[r2SCAN+rVV10] (010)-oriented NiSi (Pnma axes, b shortest) with 3.5 sulfur atoms per square nanometer adsorbed on its previously bare surface, reaction S(g) → S(surface), 1.13 nm^2 surface supercell (remark: not checked against measurements; a rebuilt layer, which a real surface needn't reach; the starting surface has a lower form): mean reaction energy (from zero up to this coverage) = -5.27 eV
[RPBE//r2SCAN+rVV10] initially bare Cu2O(111) surface at HBr coverage of 9.7 nm⁻², reaction HBr(g) → HBr(surface, split or whole), 1.24 nm^2 surface supercell (remark: not checked against measurements; a rebuilt layer, which a real surface needn't reach): mean reaction energy (from zero up to this coverage) = -0.99 eV, mean reaction energy (from 7.3 per nm² up to this coverage) = -0.71 eV
[HSE06//r2SCAN+rVV10] initially bare rutile GeO2(110), after replacing 3.7 O per nm² by S, reaction O(surface) + 1/2 S2(g) → S(surface) + 1/2 O2(g), 1.07 nm² cell (remark: not checked against measurements; a rebuilt layer, which a real surface needn't reach; sensitive to the slab's thickness): mean reaction energy (from zero up to this coverage) = 1.77 eV
[RPBE//r2SCAN+rVV10] initially clean W(100) after adsorption of 1.3 F atoms per nm², reaction HF(g) → F(surface) + 1/2 H2(g), 0.80 nm^2 surface supercell (remark: r2SCAN+rVV10 missed its lab check; r2SCAN+rVV10's magnetism here may be an artefact): mean reaction energy (from zero up to this coverage) = -1.58 eV
[HSE06//r2SCAN+rVV10] clean hexagonal La2O3(0001) surface after substitution of 0.8 O nm⁻² by 2 F each, reaction O(surface) + F2(g) → 2 F(surface) + 1/2 O2(g), 1.20 nm^2 surface supercell (remark: not checked against measurements): mean reaction energy (from zero up to this coverage) = -5.51 eV
[RPBE//r2SCAN+rVV10] hydroxyl-covered MgO(111) with a starting bridging OH coverage of 13.1 nm⁻², after HCl adsorption to 6.6 nm⁻², reaction HCl(g) → HCl(surface, split or whole), 0.92 nm^2 surface supercell (remark: not checked against measurements; a rebuilt layer, which a real surface needn't reach): mean reaction energy (from zero up to this coverage) = -0.47 eV, mean reaction energy (from 4.4 per nm² up to this coverage) = -0.67 eV
[HSE06//r2SCAN+rVV10] initially bare α-quartz SiO2(0001), closed by siloxane bridges, after replacing 4.9 O per nm² by S, reaction O(surface) + 1/2 S2(g) → S(surface) + 1/2 O2(g), 1.44 nm^2 surface supercell (remark: not checked against measurements): mean reaction energy (from zero up to this coverage) = 2.92 eV
[rev-vdW-DF2//r2SCAN+rVV10] initially clean Mo(100) after adsorption of 15.2 H atoms per nm², reaction 1/2 H2(g) → H(surface), 0.79 nm^2 surface supercell (remark: r2SCAN+rVV10 missed its lab check; r2SCAN+rVV10's magnetism here may be an artefact): mean reaction energy (from zero up to this coverage) = -0.62 eV, mean reaction energy (from 10.1 per nm² up to this coverage) = -0.60 eV
[RPBE//r2SCAN+rVV10] initially clean Ag(111) after adsorption of 3.5 Br atoms per nm², reaction Br(g) → Br(surface), 0.86 nm^2 surface supercell (remark: r2SCAN+rVV10 missed its lab check): mean reaction energy (from zero up to this coverage) = -2.28 eV
[rev-vdW-DF2//r2SCAN+rVV10] rearranged bare (0001)-oriented beta-Si3N4 surface after adsorbing 12.0 × 10¹⁴ H atoms/cm², reaction 1/2 H2(g) → H(surface), 1.50 nm^2 surface supercell (remark: not checked against measurements; a rebuilt layer, which a real surface needn't reach; its edge-sharing tetrahedra may be unusually reactive): mean reaction energy (from zero up to this coverage) = -1.17 eV, mean reaction energy (from 9.3 per nm² up to this coverage) = -1.21 eV
[rev-vdW-DF2//r2SCAN+rVV10] O adsorbed on clean GaAs(110), coverage 0.7 nm⁻², reaction O(g) → O(surface), 1.35 nm^2 surface supercell (remark: r2SCAN+rVV10 missed its lab check on metals; a rebuilt layer, which a real surface needn't reach): mean reaction energy (from zero up to this coverage) = -5.08 eV
[r2SCAN+rVV10] Ge(110), each top Ge atom capped by one H, after adsorption of 1.5 HCl nm⁻², reaction HCl(g) → HCl(surface, split or whole), 1.36 nm^2 surface supercell (remark: this method missed its lab check on metals; a rebuilt layer, which a real surface needn't reach): mean reaction energy (from zero up to this coverage) = -0.30 eV, mean reaction energy (from 0.7 per nm² up to this coverage) = -0.42 eV
[r2SCAN+rVV10] initially bare Ir(100), after adsorbing 10.2 I per nm², reaction 1/2 I2(g) → I(surface), 1.18 nm² cell (remark: this method missed its lab check; a rebuilt layer, which a real surface needn't reach): mean reaction energy (from zero up to this coverage) = -1.54 eV, mean reaction energy (from 6.8 per nm² up to this coverage) = -0.35 eV
[r2SCAN+rVV10] fluorinated anatase TiO2(101), with 5.2 terminal F and 5.2 bridging F per nm², after adsorbing 0.9 HF per nm², reaction HF(g) → HF(surface, split or whole), 1.16 nm^2 surface supercell (remark: not checked against measurements): mean reaction energy (from zero up to this coverage) = -0.25 eV
[HSE06//r2SCAN+rVV10] OH/H-terminated GaN(10-10) (OH on every top Ga, H on every top N) with 6.1 OH nm⁻² exchanged for Cl, reaction OH(surface) + 1/2 Cl2(g) → Cl(surface) + 1/2 O2(g) + 1/2 H2(g), 0.99 nm^2 surface supercell (remark: not checked against measurements): mean reaction energy (from zero up to this coverage) = 1.22 eV
[r2SCAN+rVV10] initially clean Pd(111) after adsorption of 7.6 Br atoms per nm², reaction 1/2 Br2(g) → Br(surface), 0.79 nm^2 surface supercell (remark: this method missed its lab check; a rebuilt layer, which a real surface needn't reach; its electronic state is in doubt; r2SCAN+rVV10's magnetism here may be an artefact): mean reaction energy (from zero up to this coverage) = -1.58 eV, mean reaction energy (from 5.1 per nm² up to this coverage) = -0.58 eV
[rev-vdW-DF2//r2SCAN+rVV10] initially bare Si(111), with adatoms and rest atoms (2×2), after adsorbing 7.8 Br per nm², reaction Br(g) → Br(surface), 1.53 nm² cell (remark: r2SCAN+rVV10 missed its lab check on metals; a rebuilt layer, which a real surface needn't reach): mean reaction energy (from zero up to this coverage) = -3.37 eV
[RPBE//r2SCAN+rVV10] initially adsorbate-free β-Ga2O3(010) surface in a rearranged configuration, with O atoms replaced at an areal density of 7.3 nm⁻², each by 2 F, reaction O(surface) + 2 HF(g) → 2 F(surface) + H2O(g), 1.37 nm^2 surface supercell (remark: not checked against measurements; a rebuilt layer, which a real surface needn't reach): mean reaction energy (from 5.1 per nm² up to this coverage) = -1.30 eV
[r2SCAN+rVV10] initially bare ZrN(100), after adsorbing 2.4 S per nm², reaction S(g) → S(surface), 0.84 nm² cell (remark: not checked against measurements): mean reaction energy (from zero up to this coverage) = -4.96 eV
[RPBE//r2SCAN+rVV10] diamond(100)-(2×1), with one H on each dimer atom, after replacing 7.9 H per nm² by Br, reaction H(surface) + HBr(g) → Br(surface) + H2(g), 1.01 nm^2 surface supercell (remark: r2SCAN+rVV10 missed its lab check on metals): mean reaction energy (from zero up to this coverage) = 1.30 eV, mean reaction energy (from 4.0 per nm² up to this coverage) = 1.61 eV
[RPBE//r2SCAN+rVV10] initially clean Ta(110) after adsorption of 9.8 Cl atoms per nm², reaction Cl(g) → Cl(surface), 0.92 nm^2 surface supercell (remark: r2SCAN+rVV10 missed its lab check): mean reaction energy (from zero up to this coverage) = -3.81 eV
[RPBE//r2SCAN+rVV10] initially clean Au(100) after adsorption of 5.9 Cl atoms per nm², reaction HCl(g) → Cl(surface) + 1/2 H2(g), 1.34 nm^2 surface supercell (remark: r2SCAN+rVV10 missed its lab check): mean reaction energy (from zero up to this coverage) = 0.14 eV
[rev-vdW-DF2//r2SCAN+rVV10] initially clean α-Al2O3(1-102) surface with 6.6 O atoms per nm² each replaced by 2 F, reaction O(surface) + F2(g) → 2 F(surface) + 1/2 O2(g), 1.22 nm^2 surface supercell (remark: not checked against measurements; a rebuilt layer, which a real surface needn't reach): mean reaction energy (from zero up to this coverage) = -5.01 eV
[r2SCAN+rVV10] O-adsorbed cubic TaN(100) (θ = 7.8 O/nm², initially adsorbate-free surface), reaction O(g) → O(surface), 0.77 nm^2 surface supercell (remark: not checked against measurements; a rebuilt layer, which a real surface needn't reach; r2SCAN+rVV10's magnetism here may be an artefact; the starting surface has a lower form): mean reaction energy (from zero up to this coverage) = -7.24 eV
[RPBE//r2SCAN+rVV10] F adsorbed on clean HfN(100), coverage 19.6 nm⁻², reaction HF(g) → F(surface) + 1/2 H2(g), 0.81 nm^2 surface supercell (remark: not checked against measurements; a rebuilt layer, which a real surface needn't reach; the slab may be too thin): mean reaction energy (from zero up to this coverage) = -1.71 eV
[RPBE//r2SCAN+rVV10] initially bare CoSi2(111), ending in a Si-Co-Si trilayer, after adsorbing 8.2 Cl per nm², reaction 1/2 Cl2(g) → Cl(surface), 1.10 nm² cell (remark: not checked against measurements): mean reaction energy (from zero up to this coverage) = -1.70 eV, mean reaction energy (from 3.6 per nm² up to this coverage) = -1.82 eV
[rev-vdW-DF2//r2SCAN+rVV10] initially clean Nb(110) after adsorption of 9.8 N atoms per nm², reaction 1/2 N2(g) → N(surface), 0.92 nm^2 surface supercell (remark: r2SCAN+rVV10 missed its lab check; a rebuilt layer, which a real surface needn't reach): mean reaction energy (from zero up to this coverage) = -2.65 eV, mean reaction energy (from 6.5 per nm² up to this coverage) = -2.59 eV
[HSE06//r2SCAN+rVV10] initially bare tetragonal SrTiO3(001), TiO2-ended, after replacing 2.5 O per nm² by 2 Br each, reaction O(surface) + 2 HBr(g) → 2 Br(surface) + H2O(g), 1.21 nm² cell (remark: not checked against measurements; a rebuilt layer, which a real surface needn't reach): mean reaction energy (from zero up to this coverage) = -1.81 eV, mean reaction energy (from 0.8 per nm² up to this coverage) = -1.71 eV
[r2SCAN+rVV10] initially bare α-MoO3(010), after replacing 1.5 O per nm² by S, reaction O(surface) + 1/2 S2(g) → S(surface) + 1/2 O2(g), 1.29 nm^2 surface supercell (remark: not checked against measurements; the slab may be too thin): mean reaction energy (from zero up to this coverage) = 1.54 eV
[rev-vdW-DF2//r2SCAN+rVV10] initially clean Rh(100) after adsorption of 27.9 F atoms per nm², reaction 1/2 F2(g) → F(surface), 1.15 nm^2 surface supercell (remark: r2SCAN+rVV10 missed its lab check; a rebuilt layer, which a real surface needn't reach; its electronic state is in doubt; r2SCAN+rVV10's magnetism here may be an artefact): mean reaction energy (from zero up to this coverage) = -2.14 eV, mean reaction energy (from 20.9 per nm² up to this coverage) = -1.78 eV
[RPBE//r2SCAN+rVV10] initially bare 4H-SiC(11-20) slab + 7.5 O nm⁻², reaction 1/2 O2(g) → O(surface), 1.07 nm^2 surface supercell (remark: r2SCAN+rVV10 missed its lab check on metals; a rebuilt layer, which a real surface needn't reach): mean reaction energy (from zero up to this coverage) = -3.86 eV, mean reaction energy (from 3.7 per nm² up to this coverage) = -3.98 eV
[r2SCAN+rVV10] hydroxylated m-ZrO2(001) [7.5 bridging OH nm⁻², 7.5 OH nm⁻² → Cl], reaction OH(surface) + HCl(g) → Cl(surface) + H2O(g), 1.07 nm^2 surface supercell (remark: not checked against measurements): mean reaction energy (from zero up to this coverage) = 0.06 eV, mean reaction energy (from 5.6 per nm² up to this coverage) = 0.12 eV